First-principles data

crystal & space group & system & theory & remark & result \\
\hline
baddeleyite (zirconium oxide) & - & La substitutional on Zr next to an O vacancy defect, charge +2, spin 1/2, on the O site with 3 Zr at a mean 2.09 Å, about C1 symmetry, nucleus: Zr with 7 O at 2.04 to 2.25 Å, 2.21 Å from the atom with the most spin & r2SCAN on HSE06 geometries & - & quadrupolar coupling constant of ⁹¹Zr 24.9 MHz; spin-up minus spin-down electron count in the atom's Voronoi cell -0.013 electrons \\
hafnium zirconate & Pc, #7 & Al substitutional on Hf next to an interstitial H atom, polar orthorhombic phase, Hf and Zr in alternate (001) planes, charge -1, spin 1/2, about C1 symmetry, nucleus: Zr with 7 O at 2.06 to 2.48 Å, with the most spin & DD-PBE0 on HSE06 geometries & not checked against measurements; this charge is never the stable one & quadrupolar coupling constant of ⁹¹Zr 45.8 MHz \\